DFT results

With r2SCAN-D4/SMD//B3LYP-D4, we obtain for the aqueous cleavage of the Ge-S bond of Ge(OH)3-SGeH3 (a cluster model of sulfur-passivated germanium) by acid hydrolysis with H3O⁺ (extra explicit waters: 3, etchant: 1 M, mechanism: associative) (remark: this method missed its lab check; probably too high, as the hydronium must stay beside the bond) a Gibbs energy of the reactant complex relative to the separated reactants (25 °C) of 20.0 kJ/mol, a Gibbs energy of the first transition state relative to the separated reactants (Ge-O forms and 2 H transfers, 25 °C) of 88.2 kJ/mol, a Gibbs energy of the intermediate relative to the separated reactants (adduct, 25 °C) of 80.4 kJ/mol, a Gibbs energy of the second transition state relative to the separated reactants (Ge-S breaks and H transfer, 25 °C) of 80.0 kJ/mol and a Gibbs energy of the product complex relative to the separated reactants (25 °C) of 50.9 kJ/mol.
With r2SCAN-D4/SMD//B3LYP-D4, we obtain for the aqueous cleavage of the Zr-N bond of Zr(OH)3-NH2 (a cluster model of the oxidised surface of a nitride of Zr) by HF (3 further explicit waters, etchant at 1 mol/L, a path on which the metal first binds the new group) (remark: this method missed its lab check; includes the metal's uptake of water; the metal may hold too few waters) a Gibbs energy of the reactant complex relative to the separated reactants (25 °C) of -108.1 kJ/mol, a Gibbs energy of the first transition state relative to the separated reactants (Zr-F forms, 25 °C) of -70.7 kJ/mol, a Gibbs energy of the intermediate relative to the separated reactants (with the bond whole and a new group other than water on the metal, 25 °C) of -139.5 kJ/mol, a Gibbs energy of the second transition state relative to the separated reactants (Zr-N breaks, 25 °C) of -94.3 kJ/mol and a Gibbs energy of the product complex relative to the separated reactants (25 °C) of -133.6 kJ/mol.